Computed values

HSE12s run on MgSb2 in I4122 finished: B0 = 32 GPa
DFT-HSE06 run on PdMgF6 in R-3, on the lattice of PdZnF6 finished: theoretical lowest direct band-gap energy E_dir = 4.066 eV
r2SCAN+rVV10 run on PbP2Te4 in R-3m, in the unit cell of PbAs2Te4 finished: lowest zone-center optical phonon frequency (negative if imaginary) = -85.15 1/cm
DFT-HSE06 run on Zr3Ge in Pm-3m, in the unit cell of Ti3Ge finished: theoretical E_gap = 0.0 eV; vs measured: unstrained Zr3Ge (tP32 (Ti3P), P42/n): band gap = 0 eV (a metal, no gap)
DD-RSH-CAM run on orthorhombic BeSiN2 in Pna21, +1.6% biaxial strain in the (001) plane finished: theoretical lowest direct band-gap energy E_dir = 7.841 eV
DFT-r2SCAN run on GaNb in P21/m finished: unit-cell parameter a = 3.547 Å, lattice constant b = 3.743 Å, c = 5.271 Å, calculated density = 8.195 g/cm^3, mean nearest-neighbour (NN) spacing = 2.539 Å, average distance from Nb to its 11 nearest neighbors = 2.909 Å
DFT-HSE06 run on NiZr3O in Cmcm, biaxially strained by +1.5% in the (010) plane finished: lowest zone-center optical phonon frequency (negative if imaginary) = 88.23 1/cm
SG4 run on Au4Si in I-42m, uniaxial strain ε = -4.5% along [110] finished: average volume per atom = 17 Å³ per atom
PET-MAD-S 1.6 (machine-learned potential) run on Cs2FrI3Cl6 in C2/m finished: average volume per atom = 36 Å³ per atom
Stillinger-Weber (force field) run on Zn5CdSe2Te4 in P3m1 finished: arithmetic mean of the Voigt and Reuss shear moduli = 25.54 GPa, modulus of elasticity (Hill average) = 67.06 GPa, single-crystal elastic constant C11 = 94.09 GPa, single-crystal elastic constant C12 = 43.91 GPa, single-crystal elastic constant C13 = 40.07 GPa, single-crystal elastic constant C33 = 100.9 GPa
DFT-r2SCAN run on Au2Ti in I4/mmm, biaxially strained by +2.4% in the (100) plane finished: theoretical E_gap = 0.0 eV
DFT-PBEsol run on Al2Ga3P2Sb3 in R3m, biaxially strained by +1% in the (0001) plane (remark: without LO-TO splitting) finished: highest phonon wavenumber at q = 0 (without LO–TO splitting) = 369 1/cm